Computed values

formula & symmetry & system & method & remark & result \\
\hline
scandium aluminum nitride (ScAl5N6) & #156 & Si(Al) (site 1 of 5), substitution level 1/20 & r2SCAN+D3(BJ) & - & total magnetization of the cell 1 Bohr magnetons; maximum local spin moment 0.080 Bohr magnetons \\
wolframite-type MoMgO4 & #13 & Sc(Mg), substitution level 1/4 & mBJ & - & total magnetization of the cell 1 Bohr magnetons; maximum local spin moment 0.605 Bohr magnetons \\
manganese gallium germanide (MnGaGe) & #129 & Zn(Mn), substitution level 1/8 & PBEsol+SOC & doubtful: the result may owe much to the strain of another method's geometry & total magnetization of the cell 16.23 Bohr magnetons; maximum local spin moment 2.547 Bohr magnetons \\
Zn2In2S5 & R3m & Ag substituting for Zn (site 1 of 2), 1 in 8 & rVV10 & doubtful: the moment doesn't fit the electron count, so bands are partly filled on this k-mesh & total magnetization of the cell 0.553 Bohr magnetons; maximum local spin moment 0.108 Bohr magnetons \\
Sc3MnAl3Si2 & P31m & neutral Sc vacancy, 27-atom cell & PBEsol & not the ground state; doubtful & total magnetization of the cell 5.717 Bohr magnetons \\
silver chromium titanium sulfide (AgCrTiS4) & #3 & Ta(Ti) (site 2 of 2), substitution level 1/4 & PBEsol & - & total magnetization of the cell 11 Bohr magnetons; maximum local spin moment 2.526 Bohr magnetons \\
cubic pyrochlore Ta2Ca2O7 & - & Bi(Ca), substitution level 1/8 & r2SCAN & doubtful: the moment doesn't fit the electron count, so bands are partly filled on this k-mesh & total magnetization of the cell 0.556 Bohr magnetons; maximum local spin moment 0.094 Bohr magnetons \\
AmOCl & #129 & Cu(i)^0, 24-site supercell & HSE06 & - & total magnetization of the cell 49 Bohr magnetons; maximum local spin moment 5.448 Bohr magnetons \\
scandium nickel fluoride (ScNiF5) & #15 & Ni(Sc)^0, 28-site supercell & r2SCAN & not the ground state & total magnetization of the cell 11 Bohr magnetons; maximum local spin moment 1.893 Bohr magnetons \\
ScAlN2 & P2/m & neutral Sc vacancy (site 1 of 2), 24-atom cell & r2SCAN & doubtful: the moment doesn't fit the electron count, so bands are partly filled on this k-mesh & total magnetization of the cell 2.63 Bohr magnetons; maximum local spin moment 0.406 Bohr magnetons \\
zinc titanium oxide (Zn2TiO4) & #95 & Mn(Zn) (4-fold site), substitution level 1/8 & LDA+U & - & total magnetization of the cell 5 Bohr magnetons; maximum local spin moment 4.592 Bohr magnetons \\
zinc iridium fluoride (ZnIrF6) & #148 & Zn(Ir)^0, 32-site supercell & r2SCAN & - & total magnetization of the cell 5 Bohr magnetons; maximum local spin moment 0.858 Bohr magnetons \\
potassium gold telluride (KAuTe) & #194 & Sb(Te), substitution level 1/8 & r2SCAN+D4 & doubtful & total magnetization of the cell 0.312 Bohr magnetons; maximum local spin moment 0.035 Bohr magnetons \\
Al6PAs3Sb2 & #156 & V(Al)^0 (site 5 of 6), 48-site supercell & r2SCAN & doubtful & total magnetization of the cell 0.333 Bohr magnetons; maximum local spin moment 0.072 Bohr magnetons \\
FeSi2 & Cmce & F substituting for Si (site 1 of 2), 1 in 16 & PBEsol & - & total magnetization of the cell 0.990 Bohr magnetons; maximum local spin moment 0.375 Bohr magnetons \\
scandium indium gallium nitride (Sc2In3GaN6) & #12 & V(In)^0 (site 2 of 2), 36-site supercell & HSE06 & - & total magnetization of the cell 3 Bohr magnetons; maximum local spin moment 0.318 Bohr magnetons \\